At the harmonic transition-state theory on r²SCAN+rVV10//rev-vdW-DF2 level, the reaction Ir(MeCp)(cod)* → Ir(cyclo[C(CH2)CHCHCHCH])(cod)* + H* on Ir(211) precovered with 7.7 CO per nm² (1.82 nm² cell, cod: 1,5-cyclooctadiene) (remark: the same calculation in rev-vdW-DF2 missed its lab check on clean surfaces' barriers; any barrier to entering the layer is left out; may be too fast, as any rise to the separated fragments isn't counted) shows a log10 of the reaction probability per collision from the gas (300 °C, if the layer doesn't block it) of 0.0.
At the harmonic transition-state theory on RPBE//rev-vdW-DF2 level, the reaction SiH2I2* → SiH2I* + I* on Si-terminated tetragonal MoSi2(112) precovered with 9.7 CO per nm² (1.24 nm² cell) (remark: the layer has a lower arrangement that the search missed; the barrier may be too high, as the path starts above the reactants' lowest state; the surface itself rearranges; counts from the reactant's rearranged layer; the top may be too high, as its layer is in a higher form than the reactant's; may include a further rebuilding of the surface) shows a log10 of the reaction probability per collision from the gas (300 °C, if the layer doesn't block it) of -30.6.
At the harmonic transition-state theory on rev-vdW-DF2 level, the reaction Cu(hfac)(cod)* → Cu(CF3C(O)CC(CF3)O)(cod)* + H* on Al-terminated θ-CuAl2(001) precovered with 13.7 H per nm² (1.83 nm² cell, cod: 1,5-cyclooctadiene, hfac: hexafluoroacetylacetonate) (remark: this method missed its lab check on clean surfaces' barriers; the surface itself rearranges; the layer rearranges into a higher form than its reference, and a lower one may exist; may include a further rebuilding of the surface; may be too fast, as any rise to the separated fragments isn't counted) shows a log10 of the reaction probability per collision from the gas (300 °C, if the layer doesn't block it) of -5.2.
At the harmonic transition-state theory on optB88-vdW//rev-vdW-DF2 level, the dissociation of adsorbed CH<sub>3</sub>OH to adsorbed CH<sub>3</sub>O and H on Mo(321) with 1.8 preadsorbed acetylacetonate ligands per nm² (1.67 nm² cell, acac: acetylacetonate) (remark: the same calculation in rev-vdW-DF2 missed its lab check on clean surfaces' barriers; the layer has a lower arrangement that the search missed; any barrier to entering the layer is left out) shows a log10 of the reaction probability per collision from the gas (300 °C, if the layer doesn't block it) of 0.0.
According to harmonic transition-state theory on rev-vdW-DF2, HCOOH(ads) → COOH(ads) + H(ads) on Rh(211) at a CH<sub>2</sub>CHCH<sub>2</sub> precoverage of 2.8 nm⁻² (supercell area of 1.07 nm²) (remark: this method missed its lab check on clean surfaces' barriers; the layer rearranges into a higher form than its reference, and a lower one may exist; any barrier to entering the layer is left out) has a log10 of the reaction probability per collision from the gas (300 °C, if the layer doesn't block it) of -0.9.
According to harmonic transition-state theory on rev-vdW-DF2, the reaction Si2H6* → SiH3SiH2* + H* on Si-terminated TaSi2(10-12) precovered with 7.9 CH3O per nm² (1.53 nm² cell) (remark: this method missed its lab check on clean surfaces' barriers; the layer has a lower arrangement that the search missed; the surface itself rearranges; counts from the reactant's rearranged layer; the top may be too high, as its layer is in a higher form than the reactant's; the search may have missed a lower arrangement of the layer; may include a further rebuilding of the surface; the barrier may be far too high, as the top wasn't joined to the reactant; any barrier to entering the layer is left out; no saddle, as the path falls straight to the products) has a log10 of the reaction probability per collision from the gas (300 °C, if the layer doesn't block it) of -8.3.
At the harmonic transition-state theory on r²SCAN+rVV10//rev-vdW-DF2 level, the reaction Co(acac)3* → Co(CH3C(O)CHC(CH2)O)(acac)2* + H* on Co/Si-terminated CoSi(100) precovered with 1.3 acac per nm² (1.56 nm² cell, acac: acetylacetonate) (remark: the same calculation in rev-vdW-DF2 missed its lab check on clean surfaces' barriers; any barrier to entering the layer is left out; the slab's lower magnetic state isn't used; may be too fast, as any rise to the separated fragments isn't counted) shows a log10 of the reaction probability per collision from the gas (300 °C, if the layer doesn't block it) of -4.7.
According to harmonic transition-state theory on RPBE//rev-vdW-DF2, SiH<sub>4</sub>* scission to SiH<sub>3</sub>* + H* on Si-terminated PtSi (011) (axis convention b < a < c) precovered by 10.1 F nm⁻² (supercell area of 1.58 nm²) (remark: the layer has a lower arrangement that the search missed; the surface itself rearranges; counts from the reactant's rearranged layer; the top may be too high, as its layer is in a higher form than the reactant's; may include a further rebuilding of the surface; the barrier may be too low, as DFT didn't follow the whole path) has a log10 of the reaction probability per collision from the gas (300 °C, if the layer doesn't block it) of -17.9.
According to harmonic transition-state theory on rev-vdW-DF2, the reaction Ru(CH2CHCHCH2)(CO)3* → Ru(CO)3* + CH2CHCHCH2* on Ru(0001) precovered with 10.1 H per nm² (1.59 nm² cell) (remark: this method missed its lab check on clean surfaces' barriers; the barrier may be too high, as the path starts above the reactants' lowest state; the search may have missed a lower arrangement of the layer; no saddle was found on the path; may be too fast, as any rise to the separated fragments isn't counted) has a log10 of the reaction probability per collision from the gas (300 °C, if the layer doesn't block it) of 0.0.
According to harmonic transition-state theory on rev-vdW-DF2, the reaction TiCpCl3* → TiCl3* + (Cp)* on Al-terminated Al3Ti(110) precovered with 2.9 CH3CH(CH2)CH3 per nm² (supercell area of 1.4 nm²) (remark: this method missed its lab check on clean surfaces' barriers; the barrier may be too high, as the path starts above the reactants' lowest state; the layer rearranges into a higher form than its reference, and a lower one may exist; the search may have missed a lower arrangement of the layer; may be too fast, as any rise to the separated fragments isn't counted) has a log10 of the reaction probability per collision from the gas (300 °C, if the layer doesn't block it) of -12.4.
At the harmonic transition-state theory on RPBE//rev-vdW-DF2 level, the reaction SiH3N(CH3)2* → N(CH3)2* + SiH3* on Ni-terminated δ-Ni2Si(100) (axes b < a < c) precovered with 22.9 Ni per nm² (1.05 nm² cell) (remark: may be too fast, as any rise to the separated fragments isn't counted) shows a log10 of the reaction probability per collision from the gas (300 °C) of -6.9.
At the harmonic transition-state theory on optB88-vdW//rev-vdW-DF2 level, cleavage of TaI<sub>5</sub>* into TaI<sub>4</sub>* + I* on an Al<sub>3</sub>Ta(110) slab terminated by Al and pre-covered by 3.6 CH<sub>3</sub>CH(CH<sub>2</sub>)CH<sub>3</sub> per nm² (supercell area of 1.4 nm²) (remark: the same calculation in rev-vdW-DF2 missed its lab check on clean surfaces' barriers; the layer rearranges into a higher form than its reference, and a lower one may exist; any barrier to entering the layer is left out; may be too fast, as any rise to the separated fragments isn't counted) shows a log10 of the reaction probability per collision from the gas (300 °C, if the layer doesn't block it) of 0.0.
According to harmonic transition-state theory on RPBE//rev-vdW-DF2, the reaction Rh(CH2CHCH2)(CO)2* → Rh(CH2CCH2)(CO)2* + H* on Si-terminated MnP-type RhSi(011) (axes b < a < c) precovered with 3.8 CH2CHCH2 per nm² (supercell area of 1.58 nm²) (remark: the layer has a lower arrangement that the search missed; the surface itself rearranges; the barrier may be too low, as DFT didn't follow the whole path; any barrier to entering the layer is left out; may be too fast, as any rise to the separated fragments isn't counted) has a log10 of the reaction probability per collision from the gas (300 °C, if the layer doesn't block it) of -28.5.
At the harmonic transition-state theory on RPBE//rev-vdW-DF2 level, the reaction SiH4* → SiH3* + H* on Si-terminated tetragonal WSi2(112) precovered with 16.9 F per nm² (1.24 nm² cell) (remark: the layer has a lower arrangement that the search missed; the surface itself rearranges; the layer rearranges into a higher form than its reference, and a lower one may exist; may include a further rebuilding of the surface) shows a log10 of the reaction probability per collision from the gas (300 °C, if the layer doesn't block it) of -24.7.
According to harmonic transition-state theory on RPBE//rev-vdW-DF2, the reaction Si2H6* → 2 SiH3* on Ni/Si-terminated NiSi(111) precovered with 1.3 iPr-amd per nm² (1.54 nm² cell, iPr-amd: N,N'-diisopropylacetamidinate) (remark: any barrier to entering the layer is left out) has a log10 of the reaction probability per collision from the gas (300 °C, if the layer doesn't block it) of -17.1.
According to harmonic transition-state theory on rev-vdW-DF2, HCl* → Cl* + H* on NbSi<sub>2</sub>(10-12), Si termination, F precoverage 13.7 nm⁻² (supercell area of 1.53 nm²) (remark: this method missed its lab check on clean surfaces' barriers; the surface itself rearranges; the layer rearranges into a higher form than its reference, and a lower one may exist; may include a further rebuilding of the surface; any barrier to entering the layer is left out) has a log10 of the reaction probability per collision from the gas (300 °C, if the layer doesn't block it) of -3.9.
At the harmonic transition-state theory on rev-vdW-DF2 level, cleavage of SiH<sub>3</sub>Cl* into SiH<sub>2</sub>Cl* + H* on a CoSi<sub>2</sub>(111) slab terminated by Si and pre-covered by 6.3 CH<sub>2</sub>CHCH<sub>2</sub> per nm² (supercell area of 1.12 nm²) (remark: this method missed its lab check on clean surfaces' barriers; the barrier may be too high, as the path starts above the reactants' lowest state; the surface itself rearranges; the layer rearranges into a higher form than its reference, and a lower one may exist; the search may have missed a lower arrangement of the layer; a lower path may have been missed; DFT didn't follow the whole path) shows a log10 of the reaction probability per collision from the gas (300 °C, if the layer doesn't block it) of -19.4.
According to harmonic transition-state theory on r²SCAN+rVV10//rev-vdW-DF2, the reaction TiCl4* → TiCl3* + Cl* on Al-terminated γ-TiAl(110) precovered with 8.8 Cl per nm² (supercell area of 1.37 nm²) (remark: the same calculation in rev-vdW-DF2 missed its lab check on clean surfaces' barriers; the layer has a lower arrangement that the search missed; the surface itself rearranges; the energy of spin polarization is rev-vdW-DF2's; the layer rearranges into a higher form than its reference, and a lower one may exist; the search may have missed a lower arrangement of the layer; may include a further rebuilding of the surface; the layer is metastable; only an estimate, as no saddle converged; the slab's lower magnetic state isn't used; may be too fast, as any rise to the separated fragments isn't counted) has a log10 of the reaction probability per collision from the gas (300 °C, if the layer doesn't block it) of -22.0.
At the harmonic transition-state theory on RPBE//rev-vdW-DF2 level, cleavage of SiH<sub>2</sub>Cl<sub>2</sub>* into SiHCl<sub>2</sub>* + H* on a NiSi<sub>2</sub>(111) slab terminated by Si and pre-covered by 1.7 PF<sub>3</sub> per nm² (supercell area of 1.15 nm²) shows a log10 of the reaction probability per collision from the gas (300 °C, if the layer doesn't block it) of -10.5.
According to harmonic transition-state theory on optB88-vdW//rev-vdW-DF2, the reaction SiH3N(CH3)2* → N(CH3)2* + SiH3* on Si-terminated IrSi(011) (axes b < a < c) precovered with 2.5 CH2CHCH2 per nm² (supercell area of 1.57 nm²) (remark: the same calculation in rev-vdW-DF2 missed its lab check on clean surfaces' barriers; the layer rearranges into a higher form than its reference, and a lower one may exist; the path may rise further; any barrier to entering the layer is left out; only an estimate, as no saddle converged; may be too fast, as any rise to the separated fragments isn't counted) has a log10 of the reaction probability per collision from the gas (300 °C, if the layer doesn't block it) of -4.8.
According to harmonic transition-state theory on rev-vdW-DF2, the reaction Ti(CH3)Cl3* → TiCl3* + CH3* on Si-terminated C54-TiSi2(111) precovered with 8.8 CH3 per nm² (supercell area of 1.36 nm²) (remark: this method missed its lab check on clean surfaces' barriers; the surface itself rearranges; the layer rearranges into a higher form than its reference, and a lower one may exist; may include a further rebuilding of the surface; only an estimate, as no saddle converged; may be too fast, as any rise to the separated fragments isn't counted) has a log10 of the reaction probability per collision from the gas (300 °C, if the layer doesn't block it) of -22.3.
According to harmonic transition-state theory on r²SCAN+rVV10//rev-vdW-DF2, the reaction Ru(dmbd)(CO)3* → Ru(dmbd)(CO)2* + CO* on Al-terminated RuAl(100) precovered with 1.2 dmbd per nm² (1.61 nm² cell, dmbd: 2,3-dimethylbutadiene) (remark: the same calculation in rev-vdW-DF2 missed its lab check on clean surfaces' barriers; the barrier may be far too high, as the path may not begin at the reactant's lowest pose; the saddle has no imaginary mode on a rigid slab; any barrier to entering the layer is left out; may be too fast, as any rise to the separated fragments isn't counted) has a log10 of the reaction probability per collision from the gas (300 °C, if the layer doesn't block it) of -4.4.
At the harmonic transition-state theory on rev-vdW-DF2 level, Al(CH<sub>3</sub>)<sub>2</sub>Cl(ad) → Al(CH<sub>3</sub>)<sub>2</sub>(ad) + Cl(ad) on Al/Sc-terminated Al<sub>3</sub>Sc(111) precovered with 7.7 × 10¹⁴ Br atoms/cm² (supercell area of 1.16 nm²) (remark: this method missed its lab check on clean surfaces' barriers; the saddle has no imaginary mode on a rigid slab; any barrier to entering the layer is left out; the saddle is mainly another motion than the bond's breaking; may be too fast, as any rise to the separated fragments isn't counted) shows a log10 of the reaction probability per collision from the gas (300 °C, if the layer doesn't block it) of -11.2.
At the harmonic transition-state theory on RPBE//rev-vdW-DF2 level, SiH<sub>2</sub>Cl<sub>2</sub>* dissociation into SiHCl<sub>2</sub>* and H* on Si-terminated Mo<sub>3</sub>Si(110) with 14.8 preadsorbed F atoms per nm² (supercell area of 1.35 nm²) (remark: the layer has a lower arrangement that the search missed; the surface itself rearranges; counts from the reactant's rearranged layer; may include a further rebuilding of the surface) shows a log10 of the reaction probability per collision from the gas (300 °C, if the layer doesn't block it) of -26.4.